Simulation summary

We ran r2SCAN+rVV10 on VSb<sub>2</sub>Se<sub>4</sub> (No. 2) and found that its density of states N(E) averaged over approximately E<sub>F</sub> ± 0.4 eV is 0.194 states/eV per atom, its spin polarisation near the Fermi level is 71.62 % and its maximum local spin moment is 2.585 μ_B.
When ordered Hf<sub>0.2</sub>Ti<sub>0.8</sub>C (No. 12) is calculated with DFT-HSE06, the density of states N(E) averaged over approximately E<sub>F</sub> ± 0.4 eV is 0.102 states/eV per atom.
We ran DFT-r2SCAN on Hf<sub>3</sub>PTe<sub>3</sub> (No. 11) and found that its density of states N(E) averaged over approximately E<sub>F</sub> ± 0.4 eV is 0.344 states/eV per atom.
When Sr2CaRuO6 (Fm-3m) is calculated with DFT (LDA) (remark: not the ground state), the density of states N(E) averaged over approximately E<sub>F</sub> ± 0.4 eV is 0.535 states/eV per atom and the maximum local spin moment is 0.000 μ_B.